{"compound": "Cs2CuVS4", "space_group": "Fddd", "method": "r2SCAN+rVV10", "largest principal effective mass of holes [m0]": 42.34, "valence-band DOS effective mass [m0]": 6.36, "energy separation between the highest and second-highest valence bands at the VBM k-point [eV]": 0.04, "closest approach in energy of the top valence band to the next lower band around the VBM [eV]": 0.00}
{"compound": "GdGaF6", "space_group": "R-3, No. 148", "method": "r2SCAN", "calculated density [g cm⁻³]": 4.68, "decomposition energy (negative if stable) [meV/atom]": 56, "E_coh [eV/atom]": 5.12}
{"compound": "CaZr2CN2", "space_group": "P-3m1, No. 164", "method": "r2SCAN", "magnetization M [μB/atom]": 0.00}
{"compound": "Ba2CdH6", "space_group": "P-3m1, No. 164", "method": "an optimally tuned hybrid (PBE-based, with a spin-orbit correction)", "computed Eg^dir − Eg (optimally tuned hybrid) [eV]": 0.07}